First-principles data

Task: estimate the DFT (LDA) result for Ta3In in Pm-3n, cubic.
Answer: DOS within ~0.2 eV of EF 1.440 states/eV per atom

Task: estimate the HSE12 result for V6B3C in Amm2, orthorhombic.
Answer: DOS within ~0.2 eV of EF 0.192 states/eV per atom

Task: estimate the PET-OMat-S (machine-learned potential) result for CsNa2LaI6 in R3, rhombohedral.
Answer: Voigt–Reuss–Hill shear modulus 3.56 GPa, Hill-averaged Young's modulus 9.49 GPa, single-crystal elastic constant C11 14.57 GPa, single-crystal elastic constant C12 7.71 GPa, single-crystal elastic constant C13 6.43 GPa and single-crystal elastic constant C33 14.62 GPa

Q: What does DFT-r2SCAN give for Al2InGaNSb3 in Amm2, orthorhombic?
A: The heat of formation is -0.09 eV per atom.

Task: estimate the DFT-r2SCAN result for Au3Ag4 in Immm, orthorhombic (uniaxially strained by +1.2% along [010]).
Answer: volume per atom 17.4 Å³/atom

Task: estimate the SevenNet-0 (machine-learned potential) result for In4Bi2SbSe in I-42m, tetragonal.
Answer: heat of formation -0.14 eV per atom

Q: What does DFT-r2SCAN give for RhAl3 in C2/c?
A: The theoretical density is 5.254 g/cm³, the nearest-neighbor distance averaged over all atoms is 2.616 Å, the a-axis lattice constant is 5.401 Å, the b-axis lattice constant is 11.03 Å, the unit-cell parameter c is 4.639 Å and the conventional unit-cell parameter β is 122.7 °.

Task: estimate the PBEsol+DMFT result for VNiPt2 in P4/mmm.
Answer: calculated energy band gap 0.00 eV